Calculations on BaCaPBr [R3̄m] with r²SCAN yield a volume of 34.1 Å³/atom.